Calculated properties

HSE run on threefold-coordinated Ga with a dangling bond, bonded to two As and one O, near the interface of Al₂O₃ on the Ga-terminated GaAs(001) surface, 0.8 Å into the GaAs from interface 1, the upper cation-terminated (001) face of GaAs against Al2O3, total charge 0, reaction: among the atoms of Ga• + HF, a step that breaks As-Ga, Al-O and F-H and forms Al-F (remark: one path at one site in one model; a more direct path may be much lower; an end point may not be fully relaxed; not checked against measurements) finished: E_TS − E(DB⁰) − E(HF, gas) = 0.20 eV
r2SCAN+rVV10 run on a Si dangling bond (backed by three N) near the interface of Si3N4 on the polar faces of GaN, 1.0 Å into the amorphous Si3N4 from interface 2, the N face, (000-1), of GaN against Si3N4, total charge 0, reaction: Si• + HF → Si-F + H (remark: one path at one site in one model; the released atom ends up bonded, not free; the top is that of the reactants' approach, before the bond breaks; not checked against measurements) finished: E_TS − E(DB⁰) − E(HF, gas) = -0.24 eV